{"formula": "Sr0.5Pb0.5SnO3/CaZrO3 on Sr0.5Pb0.5SnO3(001)", "xc": "a dielectric-dependent hybrid + spin-orbit coupling", "hole barrier from the first layer into the second [eV]": 0.876, "calculated first layer's gap [eV]": 3.290, "calculated second layer's gap [eV]": 6.081}
{"formula": "CaZrO3/CaHfO3 heterojunction on CaZrO3(001)", "xc": "a dielectric-dependent hybrid + spin-orbit coupling", "hole barrier from the first layer into the second [eV]": -0.055, "calculated first layer's gap [eV]": 6.155, "calculated second layer's gap [eV]": 6.672}
{"formula": "β-Al0.5In0.5GaO3/β-(In0.25Ga0.75)2O3 heterojunction on β-(In0.25Ga0.75)2O3(010)", "xc": "a dielectric-dependent hybrid + spin-orbit coupling", "remark": "this method failed a lab check: barrier for holes", "hole barrier from the first layer into the second [eV]": 0.115}
{"formula": "LaAl0.75Sc0.25O3/Ba0.5Sr0.5Hf0.25Ti0.75O3 heterojunction on K0.5Na0.5NbO3(001)", "xc": "a dielectric-dependent hybrid + spin-orbit coupling", "hole barrier from the first layer into the second [eV]": -0.076, "calculated first layer's gap [eV]": 6.035, "calculated second layer's gap [eV]": 3.593}
{"formula": "ZnSSe (Se content 87.5%)/GaAs heterojunction on Ge(110)", "xc": "HSE06 + spin-orbit coupling", "hole barrier from the first layer into the second [eV]": -0.984, "calculated first layer's gap [eV]": 2.338, "calculated second layer's gap [eV]": 1.306}
{"formula": "β-(In0.125Ga0.875)2O3/β-(Al0.125Ga0.875)2O3 heterojunction on β-(Al0.125Ga0.875)2O3(−201)", "xc": "a dielectric-dependent hybrid + spin-orbit coupling", "remark": "this method failed a lab check: barrier for holes", "hole barrier from the first layer into the second [eV]": 0.160}
{"formula": "Ba0.5Ca0.5ZrO3/BiYO3 on Ba0.5Ca0.5ZrO3(001)", "xc": "a dielectric-dependent hybrid + spin-orbit coupling", "hole barrier from the first layer into the second [eV]": -1.507, "calculated first layer's gap [eV]": 5.555, "calculated second layer's gap [eV]": 3.593}
{"formula": "BaTiO3/SrZr0.25Ti0.75O3 on SrTiO3(001)", "xc": "a dielectric-dependent hybrid + spin-orbit coupling", "hole barrier from the first layer into the second [eV]": 0.439, "calculated first layer's gap [eV]": 3.203, "calculated second layer's gap [eV]": 3.737}
{"formula": "PbTiO3/YGa0.5In0.5O3 heterojunction on SrTiO3(001)", "xc": "a dielectric-dependent hybrid + spin-orbit coupling", "hole barrier from the first layer into the second [eV]": 1.216, "calculated first layer's gap [eV]": 2.410, "calculated second layer's gap [eV]": 5.535}
{"formula": "CaSnO3/K0.5Ag0.5TaO3 heterojunction on KTa0.25Nb0.75O3(001)", "xc": "a dielectric-dependent hybrid + spin-orbit coupling", "hole barrier from the first layer into the second [eV]": -0.859, "calculated first layer's gap [eV]": 4.801, "calculated second layer's gap [eV]": 3.577}
{"formula": "β-Al1.25In0.25Ga0.5O3/β-AlGaO3 heterojunction on β-Al1.25In0.25Ga0.5O3(−201)", "xc": "a dielectric-dependent hybrid + spin-orbit coupling", "remark": "this method failed a lab check: barrier for holes", "hole barrier from the first layer into the second [eV]": 0.127}
{"formula": "InAlN (In content 12.5%)/AlGaN (Al content 25%) heterojunction on GaN(0001)", "xc": "HSE06 + spin-orbit coupling", "remark": "this method failed a lab check: barrier for holes", "hole barrier from the first layer into the second [eV]": -0.301}
{"formula": "CaZrO3/PbZrO3 heterojunction on CaZrO3(001)", "xc": "a dielectric-dependent hybrid + spin-orbit coupling", "hole barrier from the first layer into the second [eV]": -1.265, "calculated first layer's gap [eV]": 6.155, "calculated second layer's gap [eV]": 3.286}
{"formula": "Mg0.375Cd0.125Zn0.5O/ZnO on ZnO(10−10)", "xc": "HSE06 + spin-orbit coupling", "remark": "this method failed a lab check: barrier for holes", "hole barrier from the first layer into the second [eV]": -0.366}
{"formula": "ZnSe/Al0.6875Ga0.3125P0.625Sb0.375 heterojunction on Ge(110)", "xc": "HSE06 + spin-orbit coupling", "hole barrier from the first layer into the second [eV]": -1.024, "calculated first layer's gap [eV]": 2.319, "calculated second layer's gap [eV]": 1.331}
{"formula": "In0.6875Ga0.3125As0.625Sb0.375/MgSTe (Te content 43.75%) heterojunction on InAs(110)", "xc": "HSE06 + spin-orbit coupling", "hole barrier from the first layer into the second [eV]": 1.396, "calculated first layer's gap [eV]": 0.167, "calculated second layer's gap [eV]": 2.732}